Computed values

ωB97M-V without VV10//ωB97X-D3(BJ) run on gaseous InCl2(OH), name: dichloro(hydroxo)indium finished: total dipole moment = 1.30 D
ωB97X-D3(BJ) run on gaseous Al(C2H5)3 finished: permanent dipole moment = 0.00 D